{"formula": "initially bare Cu(111), then modified (added O: 9.1 per nm²)", "case": "recoil ejection of Cu from the surface, kick along the outward normal to the Cu atom, which has 6 Cu-Cu and 2 Cu-O bonds to the surface and lies 0.75 Å below the highest atom, 0.66 nm² cell at 0 K", "xc": "r²SCAN molecular dynamics", "remark": "not checked against measurements", "outward kinetic energy left to the Cu once it has escaped (estimated after a recoil of 8.158 eV) [eV]": 1.13}